a-Ag5Ge13Sb21Se61 (at.%) | r2SCAN with HSE06's shift (remark: a learned potential made the glass) | optical constant n at 1550 nm: 3.070
a-Ga25Ge40Te5Se30 (at.%) | r2SCAN with HSE06's shift (remark: a learned potential made the glass) | optical constant n at 1550 nm: 3.759
a-Te50Si25S25 | r2SCAN with HSE06's shift (remark: a learned potential made the glass) | optical constant n at 1550 nm: 2.796
a-Ga10Ge18Te57S15 (at.%) | r2SCAN with HSE06's shift (remark: a learned potential made the glass) | optical constant n at 1550 nm: 3.814
a-Ge20As26Te49Se5 (at.%) | r2SCAN with HSE06's shift (remark: a learned potential made the glass) | optical constant n at 1550 nm: 3.993
amorphous In11Sn7Se82 | r2SCAN with HSE06's shift (remark: a learned potential made the glass) | optical constant n at 1550 nm: 2.987
a-Ge21Si39Te40 (at.%) | r2SCAN with HSE06's shift (remark: a learned potential made the glass) | optical constant n at 1550 nm: 3.986
a-Ge5Si33Se62 (at.%) | r2SCAN with HSE06's shift (remark: a learned potential made the glass) | optical constant n at 1550 nm: 2.225
a-Se60Te30As10 | r2SCAN with HSE06's shift (remark: a learned potential made the glass) | optical constant n at 1550 nm: 3.582
a-Se50S40Ge10 | r2SCAN with HSE06's shift (remark: a learned potential made the glass) | optical constant n at 1550 nm: 2.318
a-As18Te33Se49 (at.%) | r2SCAN with HSE06's shift (remark: a learned potential made the glass) | optical constant n at 1550 nm: 3.490
amorphous Ge23Si17Se60 | r2SCAN with HSE06's shift (remark: a learned potential made the glass) | optical constant n at 1550 nm: 2.589
amorphous Ge35Te50S15 | r2SCAN with HSE06's shift (remark: a learned potential made the glass) | optical constant n at 1550 nm: 3.880
amorphous Ge50S34Se16 | r2SCAN with HSE06's shift (remark: a learned potential made the glass) | optical constant n at 1550 nm: 3.312
a-Ge50Te19S31 (at.%) | r2SCAN with HSE06's shift (remark: a learned potential made the glass) | optical constant n at 1550 nm: 4.181
a-Sb40Te14Se46 (at.%) | r2SCAN with HSE06's shift (remark: a learned potential made the glass) | optical constant n at 1550 nm: 3.605
amorphous Sn15Te78Se7 | r2SCAN with HSE06's shift (remark: a learned potential made the glass) | optical constant n at 1550 nm: 5.055
a-As13Se56S31 (at.%) | r2SCAN with HSE06's shift (remark: a learned potential made the glass) | optical constant n at 1550 nm: 2.490
a-Ge17Sb20Te16S47 (at.%) | r2SCAN with HSE06's shift (remark: a learned potential made the glass) | optical constant n at 1550 nm: 2.778
a-Ge16Sb9Te25S50 (at.%) | r2SCAN with HSE06's shift (remark: a learned potential made the glass) | optical constant n at 1550 nm: 2.820
a-Ge30Te20Se18S32 (at.%) | r2SCAN with HSE06's shift (remark: a learned potential made the glass) | optical constant n at 1550 nm: 2.661
a-Sn5As50Te45 (at.%) | r2SCAN with HSE06's shift (remark: a learned potential made the glass) | optical constant n at 1550 nm: 4.600
a-Ge14Sb19Te20S47 (at.%) | r2SCAN with HSE06's shift (remark: a learned potential made the glass) | optical constant n at 1550 nm: 2.852
a-Sb40Te9Se10S41 (at.%) | r2SCAN with HSE06's shift (remark: a learned potential made the glass) | optical constant n at 1550 nm: 3.100
a-Ge43Sb7Se50 (at.%) | r2SCAN with HSE06's shift (remark: a learned potential made the glass) | optical constant n at 1550 nm: 3.380
a-Ga14Ge31Si19Te36 (at.%) | r2SCAN with HSE06's shift (remark: a learned potential made the glass) | optical constant n at 1550 nm: 4.238
amorphous Ge16As5Se79 | r2SCAN with HSE06's shift (remark: a learned potential made the glass) | optical constant n at 1550 nm: 2.556
amorphous Ge34Si8S34Se24 | r2SCAN with HSE06's shift (remark: a learned potential made the glass) | optical constant n at 1550 nm: 2.570
amorphous Ge19Te47S34 | r2SCAN with HSE06's shift (remark: a learned potential made the glass) | optical constant n at 1550 nm: 3.298
amorphous Si36In9As6Se49 | r2SCAN with HSE06's shift (remark: a learned potential made the glass) | optical constant n at 1550 nm: 2.597
a-Ge7Te43Se50 (at.%) | r2SCAN with HSE06's shift (remark: a learned potential made the glass) | optical constant n at 1550 nm: 3.766
amorphous Si36Ge14S50 | r2SCAN with HSE06's shift (remark: a learned potential made the glass) | optical constant n at 1550 nm: 2.405